Crystal; Space group; Case; Theory; Result
monoclinic Co2Ni3Pt5; C2/m; biaxially strained by +0.8% in the (001) plane; r²SCAN-L; theoretical band-gap energy 0.00 eV
LiOsBi2O6; R3; -; SevenNet-0 (machine-learned potential); formation enthalpy -1.30 eV per atom